First-principles data

Ba4Sr6PdPt (space group Pmmm) by DFT-PBEsol -> cell volume per atom 48 A^3/atom
W3SnSe8 (space group P-6m2) by r2SCAN+D3(BJ) -> enthalpy of formation -0.4 eV atom⁻¹
Pt2NiAl3 (space group Fmmm) by DFT-r2SCAN -> cell volume per atom 16 A^3/atom
TaNbCo3Al3 (space group P4mm), -1% biaxial strain in the (001) plane by MS-B86bl -> cell volume per atom 14 A^3/atom